Formula; Symmetry; Method; Result
ordered Ta1.5Nb1.5Mo; No. 166; r2SCAN meta-GGA; "density 12.15 g/cc; mean nearest-neighbor separation 2.806 Å; a 9.135 Å; lattice constant c 5.748 Å; average distance from Mo to its 8 nearest neighbors 2.823 Å; average distance from Nb to its 8 nearest neighbors 2.823 Å"
NbVNi12In2; I4/mmm; r2SCAN meta-GGA; "density 9.300 g/cc; mean nearest-neighbor separation 2.501 Å; a 5.154 Å; lattice constant c 14.49 Å; average distance from V to its 12 nearest neighbors 2.502 Å; average distance from Nb to its 12 nearest neighbors 2.546 Å"
Ba3CaAg4Se2Te2F4; No. 107; HSE06 hybrid DFT; "density 6.184 g/cc; mean nearest-neighbor separation 2.635 Å; a 6.204 Å; lattice constant c 19.15 Å; average distance from Ba to its 4 nearest neighbors 2.688 Å; average distance from Ca to its 4 nearest neighbors 2.333 Å"
HfZrTaTe6; No. 8; r2SCAN+D3(BJ); "density 7.452 g/cc; mean nearest-neighbor separation 2.837 Å; a 17.84 Å; unit-cell edge length b 3.860 Å; lattice constant c 8.306 Å; conventional unit cell angle β 108.7 °"
YTiCu3Pd3; No. 6; r2SCAN meta-GGA; "density 8.797 g/cc; mean nearest-neighbor separation 2.606 Å; a 5.013 Å; unit-cell edge length b 4.476 Å; lattice constant c 5.441 Å; conventional unit cell angle β 91.42 °"
HgMg2TeSSe; No. 6; GGA-PBEsol; "density 4.847 g/cc; mean nearest-neighbor separation 2.567 Å; average distance from S to its 4 nearest neighbors 2.504 Å; average distance from Te to its 4 nearest neighbors 2.758 Å"
YScC3N6; No. 8; r2SCAN meta-GGA; "density 3.229 g/cc; mean nearest-neighbor separation 1.412 Å; a 13.93 Å; unit-cell edge length b 3.661 Å; lattice constant c 5.146 Å; conventional unit cell angle β 95.62 °"
TaWNb2Co6Al6; I4mm; GGA-PBEsol; "density 8.188 g/cc; mean nearest-neighbor separation 2.533 Å; a 5.313 Å; lattice constant c 15.32 Å; average distance from Ta to its 4 nearest neighbors 2.434 Å; average distance from W to its 4 nearest neighbors 2.413 Å"
HfC2; No. 65; r2SCAN meta-GGA; "density 10.87 g/cc; mean nearest-neighbor separation 1.684 Å; average distance from C to its 3 nearest neighbors 2.022 Å"
ordered Zr0.75Ti0.25Pd3; No. 164; r2SCAN meta-GGA; "density 10.57 g/cc; mean nearest-neighbor separation 2.793 Å; a 5.612 Å; lattice constant c 9.206 Å; average distance from Ti to its 12 nearest neighbors 2.801 Å; average distance from Zr to its 12 nearest neighbors 2.816 Å"
ordered Y2Si2.5Ge0.5; No. 12; r2SCAN meta-GGA; "density 4.656 g/cc; mean nearest-neighbor separation 2.686 Å; a 7.243 Å; unit-cell edge length b 8.447 Å; lattice constant c 7.235 Å; conventional unit cell angle β 113.6 °"
Ti2SnS4Te2; No. 8; rVV10; "density 4.406 g/cc; mean nearest-neighbor separation 2.521 Å; a 14.70 Å; unit-cell edge length b 3.636 Å; lattice constant c 8.826 Å; conventional unit cell angle β 107.2 °"
AgAlTeSe; No. 24; HSE06 hybrid DFT; "density 5.139 g/cc; mean nearest-neighbor separation 2.541 Å; a 5.803 Å; unit-cell edge length b 5.849 Å; lattice constant c 13.00 Å; average distance from Se to its 4 nearest neighbors 2.553 Å"
HfZr4BN4; Cm; r2SCAN meta-GGA; "density 8.151 g/cc; mean nearest-neighbor separation 2.289 Å; a 10.38 Å; unit-cell edge length b 4.615 Å; lattice constant c 7.338 Å; conventional unit cell angle β 135.0 °"
W2Mo8AlNi; No. 2; r2SCAN meta-GGA; "density 11.08 g/cc; mean nearest-neighbor separation 2.670 Å; a 5.130 Å; unit-cell edge length b 6.310 Å; lattice constant c 6.803 Å; average distance from Al to its 14 nearest neighbors 2.887 Å"
SnSi2N4; P21/m; GGA-PBEsol; "density 4.442 g/cc; mean nearest-neighbor separation 1.772 Å; a 7.966 Å; unit-cell edge length b 3.057 Å; lattice constant c 8.106 Å; conventional unit cell angle β 119.0 °"